rhombohedral In<sub>7</sub>P<sub>4</sub>Sb<sub>3</sub> (space group R3m) was studied in r2SCAN, where its volume equals 30 Å³/atom.